Calculated properties

hexagonal gallium mononitride, calcium–lithium defect pair (Ca_Ga–Liᵢ), charge +1, spin 1/2, about Cs symmetry, nucleus: Ga with 4 N at 1.93 to 1.95 Å, 4.6 Å from the atom with the most spin, mean of 2 alike | r2SCAN on HSE06 geometries | quadrupole coupling eQVzz/h of ⁶⁹Ga -5.31 MHz | net spin on the atom (in its Voronoi cell) 0.004 electrons
β-gallium sesquioxide, lithium–nitrogen defect pair (Li_Ga–N_O), charge 0, spin 1/2, on the O site with 3 Ga at a mean 1.91 Å and the Ga site with 6 O at a mean 2.00 Å, about C1 symmetry, nucleus: Ga with 5 O at 1.94 to 2.03 Å and 1 N at 2.11 Å, 2.11 Å from the atom with the most spin | r2SCAN on HSE06 geometries | quadrupole coupling eQVzz/h of ⁶⁹Ga 12.9 MHz | net spin on the atom (in its Voronoi cell) -0.004 electrons
indium gallium zinc oxide (InGaZnO₄) in P2/m, no. 10, nitrogen–nitrogen defect pair (N_O–N_O), Ga and Zn ordered in rows, charge +1, spin 1/2, on the O site with 2 Ga and 2 Zn at a mean 1.99 Å and the O site with 2 Ga and 2 Zn at a mean 1.99 Å, about C2h symmetry, nucleus: Ga with 3 O at 1.80 to 1.87 Å and 1 N at 1.85 Å, 1.85 Å from the atom with the most spin, mean of 2 alike | DD-PBE0 on HSE06 geometries | quadrupole coupling eQVzz/h of ⁶⁹Ga -22.2 MHz | net spin on the atom (in its Voronoi cell) 0.004 electrons
4H-SiC in P63mc, Cl on C's site next to Ga on Si's site, 4H polytype, charge -1, spin 1/2, on the hexagonal site of C and the hexagonal site of Si, about C1 symmetry, nucleus: Ga with 3 C at 1.93 to 1.94 Å and 1 Cl at 2.32 Å, part of the defect, 3.83 Å from the atom with the most spin | HSE06 | quadrupole coupling eQVzz/h of ⁶⁹Ga 95.3 MHz | field-gradient asymmetry η 0.04 | net spin on the atom (in its Voronoi cell) 0.000 electrons
monoclinic zirconium(IV) oxide, gallium–titanium defect pair (Ga_Zr–Ti_Zr), charge 0, spin 1/2, about C1 symmetry, nucleus: Ga with 4 O at 1.90 to 1.99 Å, part of the defect, 2.61 Å from the atom with the most spin | r2SCAN on HSE06 geometries (remark: a lower, rearranged state exists) | quadrupole coupling eQVzz/h of ⁶⁹Ga 25.5 MHz | net spin on the atom (in its Voronoi cell) -0.004 electrons